DFT results

Q: What does r2SCAN give for Sm(SeO<sub>3</sub>)Cl (Pnma)?
A: The distance to the next valence band is 0.00 eV.

Task: estimate the r²SCAN+rVV10 result for Cs2Cu2Sb2Se5 (P-1).
Answer: distance to the next valence band 0.21 eV

Q: What does r2SCAN give for NaZnP (P4/nmm)?
A: The distance to the next valence band is 0.00 eV.

Q: What does r²SCAN+rVV10 give for C<sub>15</sub>H<sub>14</sub>O<sub>4</sub> (P-1)?
A: The distance to the next valence band is 0.01 eV.

Task: estimate the r²SCAN+rVV10 result for BaAs<sub>2</sub>Te<sub>2</sub>Se<sub>6</sub> (P-1).
Answer: distance to the next valence band 0.57 eV

Q: What does r2SCAN give for K<sub>2</sub>Li<sub>2</sub>TiS<sub>4</sub> (P4<sub>2</sub>/mcm)?
A: The distance to the next valence band is 0.29 eV.

Task: estimate the r²SCAN+rVV10 result for CsTlPbBr6 (P312).
Answer: distance to the next valence band 0.54 eV

Task: estimate the r²SCAN+rVV10 result for Rb<sub>2</sub>Se<sub>2</sub> (P-62m).
Answer: distance to the next valence band 0.00 eV

Q: What does r²SCAN+rVV10 give for Ge<sub>3</sub>TeSe<sub>2</sub> (P2<sub>1</sub>/m)?
A: The distance to the next valence band is 0.36 eV.

Task: estimate the r2SCAN result for LaNb<sub>2</sub>O<sub>6</sub>Cl (Pnma).
Answer: distance to the next valence band 0.00 eV

Task: estimate the r²SCAN+rVV10 result for C<sub>18</sub>H<sub>12</sub>ClN<sub>2</sub>O<sub>2</sub>Rh (P-1).
Answer: distance to the next valence band 0.11 eV

Task: estimate the r²SCAN+rVV10 result for C<sub>13</sub>H<sub>7</sub>ClN<sub>2</sub>O<sub>2</sub> (P-1).
Answer: distance to the next valence band 0.24 eV